Computed values

| Formula | Space group | measured | Theory | Remark | Energy of formation [eV/atom] |
|---|---|---|---|---|---|
| TiGe<sub>2</sub>O<sub>6</sub> | C2 | - | r²SCAN | doubtful: it includes the strain energy of another functional's geometry | -2.26 |
| In<sub>3</sub>Al<sub>2</sub>As<sub>2</sub>Sb<sub>3</sub> | Imm2 | - | PBE | - | -0.18 |
| ZnGeSb<sub>2</sub> | P-4m2 | - | rev-vdW-DF2 | - | 0.15 |
| TaNbWVO<sub>8</sub> | Pm | - | r²SCAN | doubtful: it includes the strain energy of another functional's geometry | -2.57 |
| GeTiO<sub>4</sub> | Pmmm | - | r²SCAN | - | -2.55 |
| Rb2KAsClF5 | I4mm | - | r²SCAN | - | -2.55 |
| GaAlAsSb | Pm | - | PBE | - | -0.26 |
| Bi<sub>3</sub>SbS<sub>2</sub>Te<sub>3</sub>Se | Cm | - | r²SCAN+D3(BJ) | - | -0.31 |
| PdF<sub>4</sub> (palladium(IV) fluoride) | I4<sub>1</sub>md | - | r²SCAN | doubtful: it includes the strain energy of another functional's geometry | -1.36 |
| AuPb4 | Ccce | - | PET-MAD-S 1.6 (machine-learned potential) | - | -0.06 |
| anti-CdI2-type ditantalum carbide | - | formation enthalpy -197.5 kJ/mol (298 K) | LDA | doubtful: it includes the strain energy of another functional's geometry | -0.68 |
| TiIrSi<sub>2</sub> | Pmc2<sub>1</sub> | - | vdW-DF-cx | doubtful: it includes the strain energy of another functional's geometry | -0.55 |
| HfSc<sub>3</sub>N<sub>4</sub> | Pm-3m | - | PBEsol | - | -2.10 |
| Pd<sub>4</sub>Se<sub>3</sub>O | I-42m | - | LDA | - | -0.24 |
| RuRh<sub>3</sub>Ni<sub>2</sub> | C2/m | - | SevenNet-0 (machine-learned potential) | - | 0.08 |
| CaY<sub>2</sub>Te<sub>3</sub>Se | Pm | - | revPBE | doubtful: it includes the strain energy of another functional's geometry | -1.57 |